Simulation summary

crystal  case  theory  remark  result
gas-phase reaction Sb(NMe2)3 + H2O → Sb(NMe2)2(OH) + HNMe2  -  CCSD(T)//PBE0-D3(BJ)  not checked against measurements  reaction enthalpy at 298 K -21.9 kJ/mol
homogeneous gas reaction in which SiH3N(CH3)2 and SiH2I2 swap ligands to yield SiH3I and SiH2IN(CH3)2  -  r2SCAN-D4//ωB97X-D3(BJ)  not checked against measurements  reaction enthalpy at 298 K -24.8 kJ/mol
gas-phase reaction Hf(N(CH3)2)4 + Si(NH2)4 → Hf(NHSi(NH2)3)(N(CH3)2)3 + HN(CH3)2  second reactant: a molecular model of an amino group; surface modeled: silicon nitride  PW6B95-D3(BJ)//ωB97X-D3(BJ)  not checked against measurements; the new group bends back onto the metal, which a surface may not allow  reaction enthalpy at 298 K -45.9 kJ/mol
gas-phase reaction NiCp(NO) → NiCp + NO  -  RPBE//PBE0-D3(BJ)  not checked against measurements  reaction enthalpy at 298 K 362.2 kJ/mol
insertion reaction MoCl5 + SiH2 → Mo(SiH2Cl)Cl4 in the gas phase  -  PBE0-D3(BJ)//ωB97X-D3(BJ)  the same calculation in ωB97M-V missed its lab check on transition metals' reaction enthalpies  reaction enthalpy at 298 K -300.3 kJ/mol
gas-phase reaction Mo(EtCp)(CO)2(NO) + NH3 → Mo(NH2)(CO)2(NO) + EtCpH  -  PBE0-D3(BJ)  not checked against measurements  reaction enthalpy at 298 K 204.4 kJ/mol; reaction entropy at 298 K and 1 bar 56 J/(mol K)
gas-phase reaction Rh(CH2CHCH2)3 → Rh(CH2CHCH2) + CH2CHCH2CH2CHCH2  -  RPBE//PBE0-D3(BJ)  not checked against measurements  reaction enthalpy at 298 K 152.0 kJ/mol
gas-phase reaction InMe2(NEtMe) → InMe2(NHMe) + C2H4  -  r2SCAN-D4//PBE0-D3(BJ)  not checked against measurements  reaction enthalpy at 298 K 84.4 kJ/mol
the gas-phase protolysis Al(CH3CH(CH3)O)(CH3)2 + HCl → Al(CH3CH(CH3)O)(CH3)Cl + CH4  -  CCSD(T)//ωB97X-D3(BJ)  -  reaction enthalpy at 298 K -167.6 kJ/mol
gas-phase reaction Si(CH3)3(N(C(CH3)(NCH(CH3)2))(CH(CH3)2)) → Si(CH3)3(N(C(CH3)(NCHCH3))(CH(CH3)2)) + CH3  -  ωB97M(2)//PBE0-D3(BJ)  not checked against measurements  reaction enthalpy at 298 K 321.4 kJ/mol
gas-phase reaction Si(OEt)4 + H2S → Si(OEt)3(SH) + EtOH  -  ωB97M-V//PBE0-D3(BJ)  not checked against measurements  reaction enthalpy at 298 K 59.8 kJ/mol; Gibbs energy of reaction at 298 K and 1 bar 48 kJ/mol; Gibbs energy of reaction at 500 K and 1 bar 38 kJ/mol; Gibbs energy of reaction at 700 K and 1 bar 28 kJ/mol
gas-phase reaction Ru(hfac)2(CO)2 → Ru(hfac)(CO)2 + hfac  hfac: hexafluoroacetylacetonate  ωB97M(2)//PBE0-D3(BJ)  not checked against measurements  reaction enthalpy at 298 K 361.7 kJ/mol
gas-phase formation of Rh(SiH3)(CO)2 and SiH3CH2CHCH2 from Rh(CH2CHCH2)(CO)2 and Si2H6 by silylation  -  r2SCAN-D4//ωB97X-D3(BJ)  not checked against measurements  reaction enthalpy at 298 K 72.2 kJ/mol
the gas-phase reaction N2H4 → NH2NH + H  -  rev-vdW-DF2//PBE0-D3(BJ)  not checked against measurements  reaction enthalpy at 298 K 330.3 kJ/mol
homogeneous gas reaction NbF5 + SiCl3 → NbF4 + SiCl3F (abstraction route)  -  CCSD(T)//ωB97X-D3(BJ)  the same calculation in ωB97M-V missed its lab check on transition metals' reaction enthalpies  reaction enthalpy at 298 K -133.1 kJ/mol
reaction of NbBr5 with CH3OH to form Nb(CH3O)Br4 and HBr in the gas phase  -  CCSD(T)//ωB97X-D3(BJ)  the same calculation in ωB97M-V missed its lab check on transition metals' reaction enthalpies  reaction enthalpy at 298 K -42.6 kJ/mol
gas-phase reaction TaI4 → TaI3 + I  -  optB88-vdW//PBE0-D3(BJ)  not checked against measurements  reaction enthalpy at 298 K 309.3 kJ/mol
gas-phase reaction Ga(vinyl)Cl2 → GaHCl2 + C2H2  -  ωB97M(2)//PBE0-D3(BJ)  not checked against measurements  reaction enthalpy at 298 K 174.9 kJ/mol
the gas-phase reaction Si(OiPr)4 + H2O → Si(OH)(OiPr)3 + iPrOH  -  ωB97M-V//PBE0-D3(BJ)  not checked against measurements  reaction enthalpy at 298 K 9.7 kJ/mol; Gibbs energy of reaction at 298 K and 1 bar -6 kJ/mol; Gibbs energy of reaction at 500 K and 1 bar -18 kJ/mol; Gibbs energy of reaction at 700 K and 1 bar -32 kJ/mol
gas-phase reaction Rh(CH2CHCHCH2)Cp → Rh(CH2CHCHCH)Cp + H  -  optB88-vdW//PBE0-D3(BJ)  not checked against measurements  reaction enthalpy at 298 K 387.6 kJ/mol
the gas-phase ligand exchange AlH(CH3)2 + SiH2Cl2 → AlH2(CH3) + SiHCl2CH3  -  PBE0-D3(BJ)//ωB97X-D3(BJ)  not checked against measurements  reaction enthalpy at 298 K -15.4 kJ/mol
the gas-phase reaction BH2OCH(CH2N(CH3)2)(CH3) → CH3CHCHN(CH3)CH3 + BH2OH  -  rev-vdW-DF2//PBE0-D3(BJ)  not checked against measurements  reaction enthalpy at 298 K 77.6 kJ/mol
gas-phase reaction La(NEtMe)3 + H2O → La(NEtMe)2(OH) + HNEtMe  -  r2SCAN-D4//PBE0-D3(BJ)  not checked against measurements  reaction enthalpy at 298 K -72.5 kJ/mol
gas-phase reaction cyclo[CH(CH(CH3)2)CH2CH2CH(CH3)CH2CH2] → cyclo[CH(CH3)CH2CH2CH(CHCH3)CH2CH2] + CH3  -  CCSD(T)//PBE0-D3(BJ)  not checked against measurements  reaction enthalpy at 298 K 358.3 kJ/mol